Calculated properties

r2SCAN+SOC predicts that Zr2Zn3 (Cmcm, orthorhombic) has a N(E) within ~0.2 eV of EF of 0.866 states/eV per atom.
r²SCAN predicts that Au3SnSb2 (I4/mmm, tetragonal) has a N(E) within ~0.2 eV of EF of 0.383 states/eV per atom.
PBEsol gives CoPt3Ni2(100) (C2/m, monoclinic) (12.9 Å slab) a N(E) within ~0.2 eV of EF of 1.366 states/eV per atom, a spin polarization near the Fermi level of -60.95 % and a max. atomic spin moment ms of 1.968 Bohr magnetons.
BEEF-vdW gives TiTa2Se4(110) (C2/m, monoclinic) (13.1 Å slab) a N(E) within ~0.2 eV of EF of 0.424 states/eV per atom, a spin polarization near the Fermi level of 59.34 % and a max. atomic spin moment ms of 1.160 Bohr magnetons.
PBEsol predicts that a (100) film of ZrCo2P2 (film thickness ~7 Å, plane indexed on the ordered lattice) has a N(E) within ~0.2 eV of EF of 0.796 states/eV per atom and a max. atomic spin moment ms of 0.000 Bohr magnetons.
r2SCAN+SOC predicts that Ti4AuInC2(11-20) (P-6m2, hexagonal) (7.7 Å slab) has a N(E) within ~0.2 eV of EF of 0.673 states/eV per atom.
r2SCAN+rVV10 predicts that Sr4Pt2Au(0001) (R-3m, rhombohedral) (8.5 Å slab) has a N(E) within ~0.2 eV of EF of 0.443 states/eV per atom.
r²SCAN predicts that Y2Ni3B6(010) (Cmmm, orthorhombic) (4.3 Å slab) has a N(E) within ~0.2 eV of EF of 0.571 states/eV per atom.
r2SCAN+SOC predicts that HfTi2AlN(110) (Cmcm, orthorhombic) (6.0 Å slab) has a N(E) within ~0.2 eV of EF of 1.043 states/eV per atom.
r²SCAN predicts that SrRhBi (P21/m) has a N(E) within ~0.2 eV of EF of 0.440 states/eV per atom.
rMS-RPBEl gives Mg4Co (C2/c, monoclinic) a N(E) within ~0.2 eV of EF of 0.490 states/eV per atom, a spin polarization near the Fermi level of -20.48 % and a max. atomic spin moment ms of 1.278 Bohr magnetons.
r2SCAN+rVV10 predicts that the (10-10) surface of La3Pt2NiIn3 (P-62m) (19.7 Å film) has a N(E) within ~0.2 eV of EF of 0.773 states/eV per atom.
PBEsol gives the (11-20) surface of Cr4AuGeC2 (P-6m2) (5.8 Å film) a N(E) within ~0.2 eV of EF of 0.888 states/eV per atom, a spin polarization near the Fermi level of 9.54 % and a max. atomic spin moment ms of 1.977 Bohr magnetons.
AM05 predicts that Co2Ni3Al2(100) (C2/m, monoclinic) (11.2 Å slab) has a N(E) within ~0.2 eV of EF of 1.093 states/eV per atom, a spin polarization near the Fermi level of -45.29 % and a max. atomic spin moment ms of 1.496 Bohr magnetons.
mBEEF predicts that MnGeTe3 (R-3, rhombohedral) has a N(E) within ~0.2 eV of EF of 0.373 states/eV per atom, a spin polarization near the Fermi level of 99.43 % and a max. atomic spin moment ms of 4.150 Bohr magnetons.
optB88-vdW gives MoRh3Zn2 (P4/mmm) a N(E) within ~0.2 eV of EF of 0.632 states/eV per atom.